DFT results

formula, system, functional, remark, ¹⁷O C_Q [MHz], quadrupolar asymmetry parameter ηQ
"amorphous mixed oxide of indium, gallium and zinc in the atomic proportions 1:4:1", "O atom (bonded to 3 Ga; 3.69 Å from the defect) at an O vacancy holding two H (charge +2; as one H on metal and a hydroxyl; the missing O was bonded to 3 Ga and 1 Zn; nearest metals Ga at 1.8 Å, Ga at 2.0 Å, Ga at 2.4 Å, Zn at 2.7 Å and Ga at 3.5 Å)", r2SCAN, such values missed their lab check; a learned potential made the glass, 5.36, 0.52